When Si-site Ga impurity at the basal 90° Shockley partial dislocation with C core in CSi [#186] (4H polytype, Burgers vector 1/3⟨1-100⟩, line along ⟨11-20⟩, glide plane (0001), core structure: glide set, with the single-period reconstruction, one defect per 12.3 Å of line) is calculated with r²SCAN (remark: this method missed its lab check in Si), the binding energy to the dislocation (positive = attractive) at a Fermi level 0.51 eV above the VBM is 0.49 eV and the binding energy to the dislocation (positive = attractive) at a Fermi level 2.07 eV above the VBM is 0.49 eV.
We ran r²SCAN on Zn on Ga's site at the Ga core of the Lomer edge dislocation in GaAs [F-43m] (Burgers vector 1/2⟨110⟩, line along ⟨110⟩, glide plane (001), core structure: 5/7 ring, one defect per 16.0 Å of line) (remark: this method missed its lab check in Si; may be much too strong, as the cell's other dislocations add to the shear; the clean dislocation would itself be charged; includes the potential of a charged line, which depends on the cell; the crystal between the cell's cores is strongly sheared) and found that its Eb to the dislocation (q = -1, Eb > 0 attractive) is 0.07 eV.
When Si-site Co at a full 60° dislocation in Si [#227] (Burgers vector 1/2⟨110⟩, line along ⟨110⟩, glide plane (111), core structure: glide set, with a 5/7 ring and its core atoms paired along the line, one defect per 15.4 Å of line) is calculated with r²SCAN (remark: this method missed its lab check), the binding energy to the dislocation (positive = attractive) at a Fermi level 0.21 eV above the VBM is 1.48 eV and the binding energy to the dislocation (positive = attractive) at a Fermi level 0.34 eV above the VBM is 1.48 eV.